Computed values

HfN<sub>3</sub>Zr<sub>2</sub> [#71], (001) slab, 9.6 Å film / GGA-PBEsol / work function 2.8 eV
delafossite CoO<sub>2</sub>Pt, (11-20) slab, 7.0 Å film / LDA / work function 4.8 eV
C<sub>2</sub>N<sub>3</sub>Ti<sub>5</sub> [#12], (100) slab, 4.4 Å film / GGA-PBEsol / work function 4.1 eV
Au<sub>3</sub>Cu [#221], (111) slab, 6.9 Å film / GGA-PBE / work function 5.2 eV
O<sub>4</sub>RuW [#65], (010) slab, 3.4 Å film / GGA-PBEsol / work function 5.8 eV
HfZrZn, (110) film, about 9 Å thick, with Cd for the outermost Zn / RPBE / work function 4.0 eV
WMoS2Se2, As substituting for Se (next to 1 Mo and 2 W) in a sheet, 1 in 12 / GGA-PBE (remark: doubtful) / work function 5.9 eV
HfS<sub>5</sub>SeSn<sub>2</sub>, substitutional phosphorus impurity at the sulfur site (P<sub>S</sub>) (site 3 of 5) in a sheet, 20% P / LDA (remark: doubtful) / work function 6.2 eV
BaBiSr [#44], (100) slab, 7.7 Å film / PBE+D3 / work function 1.4 eV
CoIrSi<sub>2</sub> [#4], (001) slab, 13.9 Å film / LDA / work function 4.9 eV
Se<sub>7</sub>TeTi<sub>3</sub>Zr, 2D form / GGA-PBE (remark: doubtful) / work function 5.2 eV
AlLi<sub>3</sub>Mo<sub>2</sub>O<sub>6</sub> [#12], (100) slab, 13.5 Å film / GGA-PBE / work function 4.0 eV
Y2AlSi2 [Immm], (100) surface, 10.2 Å film / GGA-PBE / work function 3.6 eV
HfN<sub>2</sub>Ti [#123], (110) slab, 4.4 Å film / GGA-PBE / work function 2.5 eV
ClFTi [#194], (11-20) slab, 4.0 Å film / GGA-PBEsol (remark: doubtful) / work function 3.9 eV
B<sub>2</sub>Nb<sub>3</sub> [#127], (100) slab, 12.3 Å film / GGA-PBEsol / work function 4.0 eV; vs measured: B2Nb3 (P4/mbm): work function = 3.37 eV (298 K)
Hf2TaS2Se4 [Cm], sheet, 1 layer / LDA / work function 5.3 eV
MoNi<sub>2</sub>Pt<sub>2</sub>Ti [#8], (010) slab, 4.1 Å film / GGA-PBEsol / work function 4.6 eV
RuRh2CoAl4 [P4mm], (110) surface, 10.4 Å film / r²SCAN / work function 4.8 eV
B20 iron monosilicide, (001) slab, 8.8 Å film / r²SCAN / work function 4.4 eV
C<sub>3</sub>NbTa<sub>2</sub> [#139], (001) slab, 13.3 Å film / GGA-PBEsol / work function 3.8 eV
AuSn, (10-10) film, about 12 Å thick, with Pd for the outermost Sn / GGA-PBE / work function 4.6 eV
HfRu<sub>2</sub>Sc [#123], (110) slab, 9.1 Å film / GGA-PBEsol / work function 4.4 eV
α-molybdenum disilicide, (001) slab, 15.6 Å film / GGA-PBE / work function 4.5 eV; vs measured: MoSi2 (I4/mmm): work function = 4.73 eV
ZrTiSi2 [P21/m], (100) surface, 5.1 Å film / r²SCAN / work function 3.7 eV
Al<sub>3</sub>Cu [#164], (10-10) slab, 4.8 Å film / GGA-PBE / work function 4.2 eV
ZrTaC2 [R-3m], (10-10) surface, 4.6 Å film / GGA-PBE / work function 4.2 eV
gallium-I, (010) slab, 3.8 Å film / GGA-PBEsol / work function 4.1 eV; vs measured: Ga (orthorhombic, Cmce): work function = 4.2 eV
CuMn [#166], (10-10) slab, 3.5 Å film / GGA-PBEsol (remark: doubtful) / work function 4.7 eV
PtRu [#187], (11-20) slab, 8.2 Å film / GGA-PBEsol / work function 5.1 eV
AsNbPTa [#44], (010) slab, 6.8 Å film / PW91 / work function 4.7 eV
CrSi<sub>4</sub>W [#12], (100) slab, 7.7 Å film / GGA-PBE (remark: doubtful) / work function 4.4 eV